Calculated properties

| Compound | Symmetry | System | Functional | Remark | Result |
|---|---|---|---|---|---|
| MnAl12 | Im-3 | Co substituting for Al, 8.33% Co | DFT-LDA | - | D(E) averaged from about 0.4 eV below to about 0.4 eV above E<sub>F</sub> 0.493 states/eV per atom |
| Cr<sub>8</sub>N | P4<sub>2</sub>/mnm | neutral N antisite on the Cr site (N<sub>Cr</sub>) (8-fold site), cell size N<sub>atoms</sub> = 36 | r²SCAN | doubtful: the cells may be in different spin or electronic states, so their differences needn't come from the stated change | D(E) averaged from about 0.4 eV below to about 0.4 eV above E<sub>F</sub> 0.412 states/eV per atom |
| Zr<sub>5</sub>Te<sub>4</sub> | I4/m | - | r2SCAN+rVV10 | - | D(E) averaged from about 0.4 eV below to about 0.4 eV above E<sub>F</sub> 0.622 states/eV per atom |
| CV2 | P-3m1 | Bi substituting for V, 8.33% Bi | GGA-PBEsol | - | D(E) averaged from about 0.4 eV below to about 0.4 eV above E<sub>F</sub> 0.579 states/eV per atom |
| FeSi<sub>2</sub> | P4/mmm | - | r²SCAN | - | D(E) averaged from about 0.4 eV below to about 0.4 eV above E<sub>F</sub> 0.382 states/eV per atom |
| Zr<sub>2</sub>PdAu | P4/mmm | - | r2SCAN+SOC | - | D(E) averaged from about 0.4 eV below to about 0.4 eV above E<sub>F</sub> 0.964 states/eV per atom |
| MnSnSe<sub>4</sub> | C2/m | neutral vacant Se site (Va<sub>Se</sub>) (next to 2 Mn and 1 Sn), cell size N<sub>atoms</sub> = 36 | r²SCAN | - | D(E) averaged from about 0.4 eV below to about 0.4 eV above E<sub>F</sub> 0.203 states/eV per atom; spin polarization P close to the Fermi level 53.84 %; cell spin magnetic moment 19.47 Bohr magnetons; largest atomic spin magnetic moment 3.807 Bohr magnetons |
| Ca<sub>2</sub>MgCu<sub>3</sub>Sn<sub>4</sub> | C222 | Li incorporated on the Cu sublattice (Li<sub>Cu</sub>) (8-fold site), 1 of 9 replaced | HSE | - | D(E) averaged from about 0.4 eV below to about 0.4 eV above E<sub>F</sub> 0.313 states/eV per atom |
| L12 TiPt<sub>3</sub> | Pm-3m | W incorporated on the Ti sublattice (W<sub>Ti</sub>), 1 of 8 replaced | AM05 | doubtful | D(E) averaged from about 0.4 eV below to about 0.4 eV above E<sub>F</sub> 0.925 states/eV per atom |
| YZnNiGe<sub>2</sub> | I-4m2 | Zr incorporated on the Y sublattice (Zr<sub>Y</sub>), 1 of 5 replaced | optB88-vdW | - | D(E) averaged from about 0.4 eV below to about 0.4 eV above E<sub>F</sub> 0.261 states/eV per atom |
| PuZn2 | Fd-3m | Hf substituting for Pu, 1 in 8 | r²SCAN | - | D(E) averaged from about 0.4 eV below to about 0.4 eV above E<sub>F</sub> 1.069 states/eV per atom; spin polarization P close to the Fermi level 52.48 %; cell spin magnetic moment 39.16 Bohr magnetons; largest atomic spin magnetic moment 5.181 Bohr magnetons |
| LaAuSi | P-6m2 | K incorporated on the La sublattice (K<sub>La</sub>), 1 of 8 replaced | r²SCAN | - | D(E) averaged from about 0.4 eV below to about 0.4 eV above E<sub>F</sub> 0.541 states/eV per atom |
| Ti<sub>2</sub>W | P-3m1 | - | DFT-LDA | - | D(E) averaged from about 0.4 eV below to about 0.4 eV above E<sub>F</sub> 1.408 states/eV per atom |
| W<sub>2</sub>B<sub>3</sub> | Imm2 | neutral vacant W site (Va<sub>W</sub>) (8-fold site), cell size N<sub>atoms</sub> = 25 | rev-vdW-DF2 | - | D(E) averaged from about 0.4 eV below to about 0.4 eV above E<sub>F</sub> 0.251 states/eV per atom |
| LaRh<sub>2</sub>P<sub>2</sub> | P4/nmm | neutral vacant Rh site (Va<sub>Rh</sub>) (5-fold site), cell size N<sub>atoms</sub> = 40 | rev-vdW-DF2 | - | D(E) averaged from about 0.4 eV below to about 0.4 eV above E<sub>F</sub> 0.551 states/eV per atom |
| HfZr5C5 | P-1 | - | vdW-DF2 | - | D(E) averaged from about 0.4 eV below to about 0.4 eV above E<sub>F</sub> 0.334 states/eV per atom |
| Hf<sub>6</sub>VCN<sub>6</sub> | I4/mmm | - | optB88-vdW | - | D(E) averaged from about 0.4 eV below to about 0.4 eV above E<sub>F</sub> 0.384 states/eV per atom |
| BaZn2GeSi | I4mm | neutral Si-on-Zn antisite, 25-atom cell | TM | - | D(E) averaged from about 0.4 eV below to about 0.4 eV above E<sub>F</sub> 0.308 states/eV per atom |
| V<sub>2</sub>AlC MAX phase | - | Cd incorporated on the Al sublattice (Cd<sub>Al</sub>), 1 of 8 replaced | r²SCAN | - | D(E) averaged from about 0.4 eV below to about 0.4 eV above E<sub>F</sub> 0.554 states/eV per atom |
| SrPdAs | P6<sub>3</sub>/mmc | Ag incorporated on the Pd sublattice (Ag<sub>Pd</sub>), 1 of 8 replaced | HSE12s | doubtful | D(E) averaged from about 0.4 eV below to about 0.4 eV above E<sub>F</sub> 0.328 states/eV per atom |
| TiP<sub>4</sub> | Cmmm | - | rMS-RPBEl | - | D(E) averaged from about 0.4 eV below to about 0.4 eV above E<sub>F</sub> 0.438 states/eV per atom |
| ScWF<sub>6</sub> | Fm-3m | neutral H interstitial (H<sub>i</sub>), cell size N<sub>atoms</sub> = 32 | r²SCAN | - | D(E) averaged from about 0.4 eV below to about 0.4 eV above E<sub>F</sub> 0.943 states/eV per atom |
| W<sub>3</sub>MoGe<sub>4</sub>Si<sub>4</sub> | P4mm | neutral vacant Ge site (Va<sub>Ge</sub>) (next to 1 Ge, 4 Si and 5 W), cell size N<sub>atoms</sub> = 48 | r2SCAN+SOC | - | D(E) averaged from about 0.4 eV below to about 0.4 eV above E<sub>F</sub> 0.231 states/eV per atom |
| HfTi<sub>2</sub>VSi<sub>8</sub> | P1 | neutral vacant Si site (Va<sub>Si</sub>) (next to 2 Hf, 2 Si and 4 Ti), cell size N<sub>atoms</sub> = 36 | GGA-PBEsol | - | D(E) averaged from about 0.4 eV below to about 0.4 eV above E<sub>F</sub> 0.352 states/eV per atom |
| VNi<sub>6</sub>Si | P4/mmm | - | r²SCAN | doubtful: the average over energy may be far from the value at the Fermi level itself, and can even change the other way | D(E) averaged from about 0.4 eV below to about 0.4 eV above E<sub>F</sub> 0.799 states/eV per atom |
| AlB2 | P6/mmm | O substituting for B, 3.12% O | HSE | - | D(E) averaged from about 0.4 eV below to about 0.4 eV above E<sub>F</sub> 0.107 states/eV per atom |
| B2 CoGa | - | - | GGA-PBEsol | - | D(E) averaged from about 0.4 eV below to about 0.4 eV above E<sub>F</sub> 0.629 states/eV per atom |
| CoIn<sub>5</sub> | I4/mcm | - | HSE | - | D(E) averaged from about 0.4 eV below to about 0.4 eV above E<sub>F</sub> 0.354 states/eV per atom |
| Y<sub>2</sub>Pt<sub>2</sub>Pd<sub>4</sub>B | I4/mmm | Ti incorporated on the Y sublattice (Ti<sub>Y</sub>), 25% Ti-doped | HISS | - | D(E) averaged from about 0.4 eV below to about 0.4 eV above E<sub>F</sub> 0.249 states/eV per atom; spin polarization P close to the Fermi level 5.36 %; cell spin magnetic moment 2.082 Bohr magnetons; largest atomic spin magnetic moment 1.516 Bohr magnetons |
| Mg<sub>2</sub>Sc<sub>2</sub>Au<sub>2</sub>AgZn | P-4m2 | neutral Sc antisite on the Ag site (Sc<sub>Ag</sub>), cell size N<sub>atoms</sub> = 32 | r2SCAN+SOC | - | D(E) averaged from about 0.4 eV below to about 0.4 eV above E<sub>F</sub> 0.522 states/eV per atom |
| Hf<sub>2</sub>MoN<sub>3</sub> | P-6m2 | - | MVS | - | D(E) averaged from about 0.4 eV below to about 0.4 eV above E<sub>F</sub> 0.519 states/eV per atom |
| YTaGe | I4/mmm | neutral Ge antisite on the Ta site (Ge<sub>Ta</sub>), cell size N<sub>atoms</sub> = 30 | r²SCAN | - | D(E) averaged from about 0.4 eV below to about 0.4 eV above E<sub>F</sub> 0.741 states/eV per atom |